According to r²SCAN, a neutral vacant Si site in YCuSi (space group P4/nmm, no. 129) (24-atom supercell, elemental reference states) has a defect formation energy of 2.96 eV.

At the PET-OMAD-S (machine-learned potential) level, a neutral W-on-Be antisite defect (site 2 of 2) in C14 Be2W (in the beryllium-rich limit, using a cell of 36 atoms) shows a defect formation energy of 4.06 eV.

According to PBEsol, a neutral O interstitial in MgSnFeF6 (space group C2, no. 5) (27-atom supercell, elemental reference states) has a defect formation energy of -1.95 eV.

According to HSE06, a neutral Ta vacancy in Ba3Ta2O7 (space group I4/mmm) (24-atom cell, from the pure elements) (remark: doubtful: it includes the strain energy of another functional's geometry) has a defect formation energy of 4.27 eV.